| Compound | Space group | Method | Remark | Result |
|---|---|---|---|---|
| SnSbTe3 | P21/m | r²SCAN+rVV10 | - | absorption cross section per unit volume of a small sphere in water from 400 to 700 nm 7.5 μm²/μm³; absorption cross section per unit volume of a small sphere in water from 700 to 1350 nm 2.7 μm²/μm³ |
| Ca2TaVO6 | P-1 | r²SCAN+U | - | electron band mass 17.00 m_0 |
| FeCoAs | P-62m | DFT-r2SCAN | - | density of states at the Fermi level 0.28 per eV per atom |
| SrLa2Mg9 | R-3m | DFT-r2SCAN | metallic, and in good metals electrons carry most of the heat | ratio of bulk to shear moduli (K/G) 1.83; vl 4.53 km/s; transverse sound velocity 2.55 km/s; average sound speed v_avg 2.83 km/s; Debye characteristic temperature 277 K; minimum lattice thermal conductivity κ_min 0.58 W/mK |